First-principles data

Calculations on CoSb2O4 [P42/mbc] with a study of an altermagnet's splitting in HSE06 (with r2SCAN+U's k-mesh correction) (remark: from a coarse k-mesh) yield a mean altermagnetic splitting in HSE06 of 0.031 eV.

With DFT (r2SCAN), we obtain for Zn2B2O5 [C2/c] a shear modulus of 19 GPa and a Young's modulus of 53 GPa.

With DFT (r2SCAN), we obtain for Hf$_{2}$AlH [I4/mcm] a density of 10.30 g/cm³, an energy above competing phases of -35 meV/atom, a cohesive energy of 5.17 eV/atom and a states at Fermi level of 0.36 per eV per atom.

Calculations on K$_{7}$As$_{3}$ [P6$_{3}$/mmc] with hybrid DFT (HSE06) yield a formation energy of -0.38 eV/atom.

Calculations on Ca$_{5}$Ti$_{3}$F$_{16}$ [R$\bar{3}$m] with DFT (r2SCAN) (remark: the magnetic order is undecided) yield a largest atomic moment of 1.44 μB, a magnetisation of 0.08 T and a lead of parallel spins over the best other order of -4 meV per magnetic atom.

Calculations on LuMg$_{3}$ [C2/m] (nonmagnetic calculation) with DFT (r2SCAN) yield a density of 4.26 g/cm³, a cohesive energy of 2.39 eV/atom and a states at Fermi level of 0.663 per eV per atom.

With hybrid DFT (HSE06), we obtain for CuGaGeS$_{4}$ [I$\bar{4}$] a calculated least direct gap of 2.88 eV.

Calculations on Hf$_{4}$Os$_{3}$Ir$_{2}$Sb$_{4}$ [P$\bar{4}$2m] (nonmagnetic calculation) with DFT (PBE) yield a density of 13.75 g/cm³ and a cohesive energy of 6.34 eV/atom.